Calculated properties

With TASK, we obtain for interstitial O near the interfaces of the HfO2/SiO2 stack on Si(110) (1.6 Å into the amorphous HfO2 from interface 3, the second interface of SiO2 with HfO2, bonded to 2 Hf + 1 O at charge 0, bonded to 3 Hf at charge -2) (remark: one site in one model; one charge is only metastable; the defect moves or rebonds away from this site; its depth differs with its charge; the same calculation in HSE06 missed its lab check) a transition level above valence band of Si (-1/-2) of -1.30 eV.

Calculations on an O atom (bonded to 2 Ga and 1 Zn; 3.12 Å from the defect) at an O vacancy with one H 2.2 Å away (charge -1; as H on metal; the missing O was bonded to 1 Ga and 2 Zn; the metals nearest to the vacant site are Zn at 1.6 Å, Ga at 1.7 Å, Zn at 1.7 Å, Zn at 2.7 Å and Zn at 3.3 Å) in InGaZnO4 in the amorphous phase with HSE06 on r2SCAN geometries (remark: such values missed their lab check; a learned potential made the glass; it may ionize in a larger cell; metals trap two of the electrons, and in HSE06 such forms are almost never as stable as charge +1) yield a quadrupole coupling C_Q of ¹⁷O of 4.64 MHz.

With r2SCAN with half a core hole, we obtain for an O atom (neighbours Ga at 1.82 Å (which has 4 O), Ga at 1.85 Å (4 O), Ga at 1.91 Å (4 O); 2.44 Å from the defect) at an O vacancy (charge +2; the missing O was bonded to 3 Ga; nearest metals Ga at 2.1 Å, Ga at 2.4 Å, Ga at 3.0 Å, Ga at 3.1 Å and Ga at 3.6 Å) in amorphous indium gallium oxide with an atomic In:Ga ratio of 1:5 (1 eV broadening, energy scale calibrated to ZnO's measured peak) (remark: such values missed their lab check; a learned potential made the glass; includes a lasting rearrangement of the glass) an onset of the O K-edge absorption (where the cross-section reaches 0.25 Mb) of 533.16 eV, a centroid of the O K-edge absorption (over 528 to 548 eV) of 539.38 eV, a peak energy of the O K-edge absorption (1st of 2 peaks) of 535.5 eV and a peak energy of the O K-edge absorption (2nd of 2 peaks) of 538.4 eV.

With RPBE on r2SCAN geometries, we obtain for Cu incorporated on the Pt sublattice in Al2Pt (Fm-3m) (remark: not checked against measurements) a solution energy (against bulk Cu and bulk Pt) of 2.09 eV.

With optB88-vdW//rev-vdW-DF2, we obtain for the reaction SiHCl3* → SiHCl2* + Cl* on Si-terminated C54-TiSi2(111) precovered with 3.9 (Cp) per nm² (1.82 nm² cell) (remark: the same calculation in rev-vdW-DF2 missed its lab check on clean surfaces' barriers; the layer has a lower arrangement that the search missed; the clean surface's cell may differ in width) an energy of the transition state less that on the clean surface, both relative to the gas of 1.22 eV.

With LAK on r2SCAN geometries, we obtain for an O atom (bonded to 3 In and 1 Zn; 3.53 Å from the defect) at interstitial H (charge -1; as a hydroxyl; nearest metals Ga at 2.3 Å, In at 2.6 Å, In at 2.8 Å, In at 2.8 Å and Ga at 3.0 Å) in amorphous InGaZnO_x (In/Ga/Zn molar ratio 3/1/2) (remark: such values missed their lab check; a learned potential made the glass; it may ionize in a larger cell; metals trap two of the electrons, and in HSE06 such forms are almost never as stable as charge +1) a quadrupole coupling C_Q of ¹⁷O of -1.37 MHz.

Calculations on a surface O atom (bonded to 3 Hf, and to O of the adsorbate; 1.7 Å below the adsorbate-free surface's top heavy atom) beside adsorbed atomic O on hydroxylated monoclinic HfO2(-111), with 2.3 terminal OH, 2.3 bridging OH and 2.3 H2O per nm² (coverage 0.76 per nm²) with r2SCAN on r2SCAN+rVV10 geometries (remark: less sure, as electrons probably drifted into a level that the hole pulls down) yield a Bader charge of O (with the core hole, counting its charge) of -0.46 e.

With r2SCAN+rVV10, we obtain for Ge/Cu(111) (single adatom) (remark: not checked against measurements) an adsorption energy from the free atom (negative if bound) of -3.788 eV.